Y2CS in R-3m / QSGW / QSGW direct band gap: 0.96 eV
cesium hydride (CsH) in Pm-3m / QSGW / QSGW direct band gap: 5.90 eV; vs experimental value: CsH (Fm-3m): band gap = 4.4 eV (at zero pressure)
IrSBr in Pmmn / QSGW / QSGW direct band gap: 1.34 eV
MgLiH3 in R3c / QSGW / QSGW direct band gap: 8.03 eV
ScAgS2 in R3m / QSGW / QSGW direct band gap: 3.60 eV
MgBe2As2 in P-3m1 / QSGW / QSGW direct band gap: 3.65 eV
PbAs2O6 in P-31m / QSGW / QSGW direct band gap: 5.87 eV
AgYS2 in P-3m1 / QSGW / QSGW direct band gap: 3.25 eV